Computed values

crystal & space group & case & theory & remark & calculated least direct gap [eV] & experiment \\
\hline
monoclinic Na$_{2}$Zn$_{3}$(SeO$_{3}$)$_{4}$ & C2/c & r2SCAN-optimized structure & HSE06 with spin-orbit coupling & - & 5.24 & - \\
trigonal SrBi$_{2}$O$_{6}$ & P$\bar{3}$1m & - & PBE+D3 & - & 1.52 & - \\
orthorhombic Pb$_{3}$(B$_{3}$O$_{7}$)(NO$_{3}$) & Pnma & - & RPBE & it relaxed far from the starting structure & 3.22 & - \\
rhombohedral TlBiS$_{2}$ & R$\bar{3}$m & based on the r²SCAN-rVV10 crystal structure & evGW0 & - & 0.97 & band gap 0.4 eV \\